{"formula": "CaPtGaSn", "sg": "Amm2", "xc": "r2SCAN meta-GGA", "volume [Å³ per atom]": 20.8}
{"formula": "Mo₃Rh₂Ir₃", "sg": "Immm", "xc": "r2SCAN meta-GGA", "states at Fermi level with spin-orbit coupling [per eV per atom]": 0.69}
{"formula": "BaYAgF6", "sg": "P-31c", "xc": "r2SCAN shifted to the HSE06 gap", "refractive index at 589 nm (across c)": 1.48, "refractive index at 589 nm (along c)": 1.47}
{"formula": "KGdF₄", "sg": "Pnma", "xc": "r2SCAN meta-GGA", "electron mass (along b) [m_e]": 32}
{"formula": "Ba₆Ge₂ON", "sg": "Fm3̄m", "xc": "r2SCAN+rVV10", "electrons per atom (filled shells, O 2p)": 5.3, "band centre from the Fermi level (filled shells, O 2p) [eV]": -3.01, "electrons per atom (filled shells, N 2p)": 4.8, "band centre from the Fermi level (filled shells, N 2p) [eV]": -0.93}
{"formula": "Ni₂PtZn₄", "sg": "I4/mmm", "xc": "r2SCAN meta-GGA", "reflectance (450 nm) [%]": 47, "reflectance (550 nm) [%]": 61, "reflectance (633 nm) [%]": 69, "reflectance (650 nm) [%]": 70}
{"formula": "Ra2MgAs2", "sg": "Ibam", "xc": "r2SCAN+rVV10 shifted to the HSE06 gap", "calculated onset above band gap [eV]": 0.11, "onset of direct absorption at 10 per μm [eV]": 2.28, "direct absorption at 589 nm [per μm]": 4.7, "efficiency of an ideal solar cell 0.5 μm thick by direct absorption [%]": 28.5}
{"formula": "LaY₂As₃", "sg": "P3̄m1", "xc": "r2SCAN+rVV10", "bulk modulus [GPa]": 79}
{"formula": "Sr₂InGa₂", "sg": "C2/m", "xc": "r2SCAN meta-GGA", "resistivity times mean free path along worst axis [×10⁻¹⁶ Ω m²]": 61.0}
{"formula": "Cr2Ni9Cu", "sg": "P4/mmm", "xc": "r2SCAN meta-GGA", "quadrupole coupling size (Cu) [MHz]": 2.69, "highest NQR line (Cu) [MHz]": 1.35}
{"formula": "MgRh₅Al₄", "sg": "P4/mmm", "xc": "r2SCAN meta-GGA", "mean Bader charge (Mg) [e]": 1.59, "mean Bader charge (Rh) [e]": -1.98, "mean Bader charge (Al) [e]": 2.08}
{"formula": "Cu3MnO6", "sg": "P21/c", "xc": "r2SCAN+U", "mean Bader charge (Cu) [e]": 1.34, "mean Bader charge (Mn) [e]": 2.03, "mean Bader charge (O) [e]": -1.01}
{"formula": "KLiGeCl₄", "sg": "P2₁/m", "xc": "r2SCAN with spin–orbit coupling", "valence spin splitting [meV]": 0.00, "valence spin splitting coefficient α [eV Å]": 0.00, "conduction spin splitting [meV]": 0.00, "conduction spin splitting coefficient α [eV Å]": 0.00}
{"formula": "Ti3Pt5", "sg": "Fmmm", "xc": "r2SCAN meta-GGA", "resistivity times mean free path along worst axis [×10⁻¹⁶ Ω m²]": 47.3}
{"formula": "Sc₃NiZn₂", "sg": "P4/mmm", "xc": "r2SCAN meta-GGA", "mean Bader basin volume (Sc) [Å³]": 11.8, "mean Bader basin volume (Ni) [Å³]": 22.2, "mean Bader basin volume (Zn) [Å³]": 23.6}
{"formula": "ordered SrAu₂Sn₀.₅Si₁.₅", "sg": "P4̄m2", "xc": "r2SCAN meta-GGA", "interband ε2 (3 eV)": 12, "interband ε2 (5 eV)": 5.9}
{"formula": "Y4C2SbS", "sg": "P-6m2", "xc": "r2SCAN meta-GGA", "states at the Fermi level per eV per atom of its element (Y 4d)": 0.18, "states at the Fermi level per eV per atom of its element (C 2p)": 0.013, "states at the Fermi level per eV per atom of its element (Sb 5s)": 0.010, "states at the Fermi level per eV per atom of its element (Sb 5p)": 0.41, "states at the Fermi level per eV per atom of its element (S 3p)": 0.005}
{"formula": "CuMg2AlSe4", "sg": "I-42m", "xc": "r2SCAN meta-GGA", "quadrupole coupling size (Mg) [MHz]": 1.74, "highest NQR line (Mg) [MHz]": 0.523, "field gradient Vzz (Al) [×10²¹ V/m²]": 0.22, "field gradient's asymmetry (Al)": 0.00, "quadrupole coupling size (Al) [MHz]": 0.762, "highest NQR line (Al) [MHz]": 0.229}
{"formula": "cubic perovskite potassium manganese chloride", "xc": "r2SCAN+U", "net magnetic moment [μB per atom]": 0.00}
{"formula": "Sc₂Pt₄GaGe", "sg": "Amm2", "xc": "r2SCAN meta-GGA", "nearest neighbours (Pt–Ge) [Å]": 2.52, "nearest neighbours (Pt–Ga) [Å]": 2.54, "nearest neighbours (Sc–Pt) [Å]": 2.86}
{"formula": "ordered Ba₃GaI₁.₅Br₀.₅", "sg": "C2/m", "xc": "r2SCAN+rVV10", "mean Bader basin volume (Ba) [Å³]": 32.6, "mean Bader basin volume (Ga) [Å³]": 53.1, "mean Bader basin volume (I) [Å³]": 54.8, "mean Bader basin volume (Br) [Å³]": 41.7}
{"formula": "C₄H₈Br₂CuN₂O₄", "sg": "C2/c", "xc": "r2SCAN+rVV10", "elastic constant (C46) [GPa]": -3.2}
{"formula": "BaPd₂Zn₅", "sg": "Immm", "xc": "r2SCAN meta-GGA", "volume [Å³ per atom]": 19.4}
{"formula": "TiSnS₃", "sg": "P2₁/m", "xc": "HSE06 hybrid DFT", "calculated band gap [eV]": 0.00}